{"formula": "CuCl", "sg": "#82", "xc": "r²SCAN+rVV10", "formation energy [eV per atom]": -0.54, "experiment": "CuCl (F-43m): formation enthalpy = -138 kJ/mol (298 K)"}
{"formula": "BaCu2Sb2", "sg": "#139", "xc": "r²SCAN", "formation energy [eV per atom]": -0.54}
{"formula": "PtB", "sg": "P63/mmc", "xc": "r²SCAN", "formation energy [eV per atom]": -0.14}
{"formula": "Li3ClF6", "sg": "#8", "xc": "HSE06", "formation energy [eV per atom]": -2.00}
{"formula": "Na3NbS4", "sg": "#217", "xc": "r²SCAN+D3", "formation energy [eV per atom]": -1.30}
{"formula": "ThBiPo", "sg": "#139", "xc": "r²SCAN+rVV10", "formation energy [eV per atom]": -0.88}
{"formula": "Zn2H3(BF4)", "sg": "#31", "xc": "HSE06+D3", "formation energy [eV per atom]": -1.51}
{"formula": "ScNiSi2", "sg": "#63", "xc": "r²SCAN", "formation energy [eV per atom]": -0.77}
{"formula": "SrPt3Sb", "sg": "P4mm", "xc": "r²SCAN", "formation energy [eV per atom]": -0.72}
{"formula": "Ba3GeBr2", "sg": "#164", "xc": "r²SCAN+rVV10", "formation energy [eV per atom]": -1.58}
{"formula": "TiAuGa", "sg": "#194", "xc": "r²SCAN+rVV10", "formation energy [eV per atom]": -0.49}
{"formula": "LuPt2Si2", "sg": "#139", "xc": "r²SCAN", "formation energy [eV per atom]": -1.02}